GGA-PBEsol gives monoclinic Hf1 Ni1 Ru2 Si4 (Pm) (+1% uniaxial strain along [001], other dimensions held) a N(E) within ~0.2 eV of E_F of 0.335 states/eV per atom, a strain energy E_s of 1.290 meV per atom and a σ_uniaxial (tensile > 0) of 3.099 GPa.
r²SCAN gives rhombohedral Bi1 Li1 O2 (R-3m) a theoretical density of 7.662 g/cm³, a mean nearest-neighbor separation of 2.369 angstrom, an a-axis lattice constant of 3.447 angstrom, a cell length c of 15.67 angstrom and a ⟨d_NN⟩ (Li site, 6-fold coordination) of 2.358 angstrom.
PET-OMat-S (machine-learned potential) gives WAl2 (Fm-3m) (on the lattice of TaAl2) a lowest zone-center optical phonon frequency (negative if imaginary) of 211.6 cm-1.
rev-vdW-DF2 predicts that trigonal ordered TiS0.5Te1.5 (P3m1) has a formation energy per atom of -0.78 eV/atom.
PET-OMat-S (machine-learned potential) gives CsCl-type CuZr (-2% biaxial strain in the (111) plane) a volume per atom of 17.1 Å³ per atom.
r2SCAN+rVV10 predicts that orthorhombic Al1 As7 B6 (Fmm2) has a N(E) within ~0.4 eV of E_F of 0.072 states/eV per atom.
GGA-PBE gives tetragonal Bi1 Ni2 Y5 (I4/mcm) a maximum spin magnetic moment on a single atom of 0.000 μ_B.
GGA-PBE predicts that orthorhombic Nb1 O4 Ti1 (Pca21) (-2.4% biaxial strain in the (100) plane) has a maximum first-shell bond length around titanium of 2.164 angstrom and an ε_⊥ (normal to the (100) plane) of 2.788 %.
GGA-PBEsol gives trigonal Cd1 Hg3 O6 Zn2 (P3m1) a volume per atom of 15.1 Å³ per atom.
LDA gives hexagonal Au5 Sr1 (P6/mmm) (remark: without LO-TO splitting) a highest optical phonon frequency at Γ of 207 cm-1.
r²SCAN gives rhombohedral N2 V1 Zr1 (R-3m) (at 6 GPa) a N(E) within ~0.2 eV of E_F of 0.457 states/eV per atom and an average Fermi velocity of 4.590 10⁵ m/s.
GGA-PBEsol predicts that rhombohedral In3 N5 Y2 (R-3m) has a theoretical density of 7.456 g/cm³, a mean nearest-neighbor separation of 2.361 angstrom, an a-axis lattice constant of 3.382 angstrom, a cell length c of 39.95 angstrom and a ⟨d_NN⟩ (In site, 6-fold coordination) of 2.359 angstrom.